DFT results

Task: estimate the BLYP result for Ti₃Ir₄In in P4/mmm.
Answer: density of states N(E) averaged over approximately EF ± 0.4 eV 0.700 states/eV per atom

Q: What does r2SCAN+D3(BJ) give for As substituting for S (site 3 of 3) in Ti2Pt2S3Se5 in Pm (1 in 6)?
A: The density of states N(E) averaged over approximately EF ± 0.4 eV is 0.329 states/eV per atom.

Q: What does r2SCAN+SOC give for Y substituting for Sr in SrZnSb₂ in P4/nmm (1 in every 8 substituted) (remark: doubtful)?
A: The density of states N(E) averaged over approximately EF ± 0.4 eV is 0.175 states/eV per atom.

Q: What does r2SCAN give for SnPtS₂Te₂ in Imm2?
A: The density of states N(E) averaged over approximately EF ± 0.4 eV is 0.172 states/eV per atom.